formula, space group, case, method, remark, result, lab value
Hf3IrN, Cmcm, -, DFT-r2SCAN, -, density ρ 15.16 g/cm³; formation energy with respect to competing phases -9 meV per atom; cohesive energy of the solid 7.56 eV/atom; Fermi-level density of states 0.37 per eV per atom, -
Ti9C2N4 (11-23) surface, P-3c1, -, DFT-PBEsol, -, E_surf 2.46 J/m2, -
Rh5Ge3, Pbam, -, "r²SCAN, from the Fermi surface", -, mean plasma energy ħω_p 2.52 eV, -
chalcopyrite CdSiP2, -, -, HSE06+D3, -, "calculated smallest direct band-gap energy Eg,dir 1.92 eV; calculated band gap including spin-orbit coupling 1.92 eV; density ρ 4.11 g/cm³; formation energy with respect to competing phases -58 meV per atom", "smallest direct gap 2.71 eV (chalcopyrite, 90 K, thermoreflectance), band gap 2.2 eV (chalcopyrite, 298 K), density 4 g/cm³ (chalcopyrite)"
Ni2Fe (1 1 8) surface, I4_1/amd, -, DFT-r2SCAN, -, E_surf 2.40 J/m2, -
IrBa3N3, P6_3/m, -, DFT-r2SCAN, -, atomic volume 22.8 Å^3/atom, -
GaY2As, Cmcm, -, DFT-r2SCAN, -, density ρ 5.46 g/cm³; formation energy with respect to competing phases 15 meV per atom; cohesive energy of the solid 4.76 eV/atom; Fermi-level density of states 0.38 per eV per atom, -
Sc5SbTe5, Cm, -, DFT-r2SCAN, -, surface energy γ of the lowest-energy face in its most stable termination 0.62 J/m2; work function Φ for the most stable facet and termination 4.71 eV, -
Sc3SiTe2, P-3m1, -, r²SCAN+rVV10, -, atomic volume 23.7 Å^3/atom, -
SnHgCu2Se3S, Cm, interstitial hydrogen, a hydrogen-like model (on r²SCAN's band mass), a hydrogen-like estimate, HSE06 donor charge transition level below the conduction band minimum 0.01 eV; deepest defect transition level measured from the nearer of the VBM and CBM (HSE06) 0.01 eV, -
Ag5Y2, Ibam, -, DFT-r2SCAN, -, equilibrium crystal shape (ECS) elongation 1.06; Wulff shape flatness 1.006; fraction of the Wulff shape covered by the predominant {hkl} family 24 %; ⟨γ⟩_Wulff 1.03 J/m2; nanoparticle formation energy (size 5 nm) -0.066 eV/atom; sphericity Ψ of the equilibrium particle shape 0.96, -
Hf3TiC4, Pm-3m, -, DFT-r2SCAN, -, net magnetic moment μ 0.00 Bohr magnetons per atom, -
CuAg18N6Se5O18, P3, -, DFT-r2SCAN, the magnetic order is undecided, net magnetic moment μ 0.10 Bohr magnetons per atom, -
In3Sc10Te3, P-62m, -, DFT-r2SCAN, -, atomic volume 23.2 Å^3/atom, -
TiCrLaCaO6, Pc, -, DFT-r2SCAN, -, enthalpy of formation -3.32 eV/atom, -
ZnLa3Si3 (0 2 1) surface, Cmcm, -, DFT-r2SCAN, -, electron work function 2.55 eV, -